With r2SCAN+SOC, we obtain for triclinic Zn(IO3)2·2H2O (P-1, #2) a VB spin splitting of 0.00 meV, a linear-in-k valence-band spin-splitting parameter of 0.00 eV Å, a conduction band spin-splitting energy of 0.00 meV and a spin-splitting strength α in the conduction band of 0.00 eV Å. Calculations on tetragonal PbSr3F8 (I4/mmm, #139) with r2SCAN+SOC yield a VB spin splitting of 0.00 meV, a linear-in-k valence-band spin-splitting parameter of 0.00 eV Å, a conduction band spin-splitting energy of 0.00 meV and a spin-splitting strength α in the conduction band of 0.00 eV Å. With r2SCAN+SOC, we obtain for tetragonal BiPbO2I (I4mm, #107) a VB spin splitting of 23 meV, a conduction band spin-splitting energy of 410 meV and a spin-splitting strength α in the conduction band of 2.0 eV Å. Calculations on C12H14O4S (P21) with r2SCAN+SOC yield a VB spin splitting of 0.00 meV and a conduction band spin-splitting energy of 0.00 meV. With r2SCAN+SOC, we obtain for monoclinic InGeF5 (C2/m, #12) a VB spin splitting of 0.00 meV, a linear-in-k valence-band spin-splitting parameter of 0.00 eV Å, a conduction band spin-splitting energy of 0.00 meV and a spin-splitting strength α in the conduction band of 0.00 eV Å. Calculations on tetragonal Zn4Li10O9 (P42/nmc, #137) with r2SCAN+SOC yield a VB spin splitting of 0.00 meV, a linear-in-k valence-band spin-splitting parameter of 0.00 eV Å, a conduction band spin-splitting energy of 0.00 meV and a spin-splitting strength α in the conduction band of 0.00 eV Å. With r2SCAN+SOC, we obtain for monoclinic PdPoBr2 (P21/m, #11) a VB spin splitting of 0.00 meV, a linear-in-k valence-band spin-splitting parameter of 0.00 eV Å, a conduction band spin-splitting energy of 0.00 meV and a spin-splitting strength α in the conduction band of 0.00 eV Å. With r2SCAN+SOC, we obtain for monoclinic CsLaN4H8 (Cc, #9) a VB spin splitting of 0.00 meV and a conduction band spin-splitting energy of 0.00 meV. With r2SCAN+SOC, we obtain for rhombohedral PtSeS (R-3m, #166) a VB spin splitting of 0.00 meV, a linear-in-k valence-band spin-splitting parameter of 0.00 eV Å, a conduction band spin-splitting energy of 0.00 meV and a spin-splitting strength α in the conduction band of 0.00 eV Å. With r2SCAN+SOC, we obtain for orthorhombic InLiGeO4 (Pnma, #62) a VB spin splitting of 0.00 meV, a linear-in-k valence-band spin-splitting parameter of 0.00 eV Å, a conduction band spin-splitting energy of 0.00 meV and a spin-splitting strength α in the conduction band of 0.00 eV Å. Calculations on cubic SrBaSi (F-43m, #216) with r2SCAN+SOC yield a VB spin splitting of 0.00 meV and a conduction band spin-splitting energy of 0.00 meV. With r2SCAN+SOC, we obtain for orthorhombic K3P11 (Pbcn, #60) a VB spin splitting of 0.00 meV, a linear-in-k valence-band spin-splitting parameter of 0.00 eV Å, a conduction band spin-splitting energy of 0.00 meV and a spin-splitting strength α in the conduction band of 0.00 eV Å. With r2SCAN+SOC, we obtain for tetragonal Sn2Cs3Cl7 (I4/mmm, #139) a VB spin splitting of 0.00 meV, a linear-in-k valence-band spin-splitting parameter of 0.00 eV Å, a conduction band spin-splitting energy of 0.00 meV and a spin-splitting strength α in the conduction band of 0.00 eV Å. Calculations on cubic NbIrSr2O6 (Fm-3m, #225) with r2SCAN+SOC yield a VB spin splitting of 0.00 meV, a linear-in-k valence-band spin-splitting parameter of 0.00 eV Å, a conduction band spin-splitting energy of 0.00 meV and a spin-splitting strength α in the conduction band of 0.00 eV Å. Calculations on AlNbO4 (P2/c) with r2SCAN+SOC yield a VB spin splitting of 0.00 meV, a linear-in-k valence-band spin-splitting parameter of 0.00 eV Å, a conduction band spin-splitting energy of 0.00 meV and a spin-splitting strength α in the conduction band of 0.00 eV Å. With r2SCAN+SOC, we obtain for orthorhombic Ba3B2O6 (Pnnm, #58) a VB spin splitting of 0.00 meV, a linear-in-k valence-band spin-splitting parameter of 0.00 eV Å, a conduction band spin-splitting energy of 0.00 meV and a spin-splitting strength α in the conduction band of 0.00 eV Å.